First-principles data

Crystal, Theory, Remark, Valence band discontinuity (barrier for holes) [eV]
amorphous Sc0.5Si0.5O1.27N0.32 on GaN, r2SCAN with hybrid band edges, a learned potential made the glass, 0.322